Simulation summary

La4Ba2As3N2 (I4/mmm), neutral V_La defect, periodic cell with 33 atoms
functional: TASK
DOS within ~0.4 eV of E_F: 0.006 states/eV per atom

Hf2S (dihafnium sulfide) (P6_3/mmc)
functional: r2SCAN meta-GGA
DOS within ~0.4 eV of E_F: 0.427 states/eV per atom

Fe5B2Ga (I4/mcm)
functional: r2SCAN meta-GGA
DOS within ~0.4 eV of E_F: 0.480 states/eV per atom
spin polarisation near the Fermi level: -30.20 %
largest atomic spin magnetic moment: 2.601 Bohr magnetons

AlFe6Ge (P-6m2), neutral V_Fe defect (site 2 of 2), periodic cell with 24 atoms
functional: r²SCAN+rVV10
DOS within ~0.4 eV of E_F: 0.579 states/eV per atom
spin polarisation near the Fermi level: -39.43 %
total spin magnetic moment of the cell: 42.97 Bohr magnetons
largest atomic spin magnetic moment: 2.722 Bohr magnetons